First-principles data

compound; symmetry; system; theory; result
rhombohedral ordered In0.2Ga0.8As0.6Sb0.4; R3m, rhombohedral; Pb at the Ga position (Pb_Ga) (next to 3 As and 1 Sb), 1 in 12; r²SCAN; "cell parameter a 4.253 Å; c 51.83 Å; ⟨d⟩ from the doped site to its 4 NNs 2.866 Å; ΔV/V (per-atom volumes) 2.713 %"
orthorhombic MnYGe; Pnma, orthorhombic; Zn at the Mn position (Zn_Mn), 1 in 8; GGA-PBEsol; "cell parameter a 6.940 Å; cell length b 4.079 Å; c 7.857 Å; ⟨d⟩ from the doped site to its 4 NNs 2.648 Å; ΔV/V (per-atom volumes) 0.403 %"
tetragonal YOCl; P4/nmm, tetragonal; F at the O position (F_O), 1 in 8; r²SCAN; "cell parameter a 3.873 Å; c 6.719 Å; ⟨d⟩ from the doped site to its 4 NNs 2.382 Å; ΔV/V (per-atom volumes) -0.586 %"
rhombohedral Mo2Tl2BaO8; R-3m, rhombohedral; -; HSE; "cell parameter a 6.162 Å; c 22.04 Å; density ρ 5.953 g/cm³; mean nearest-neighbour (NN) spacing 1.987 Å; average distance from Mo to its 4 nearest neighbors 1.760 Å"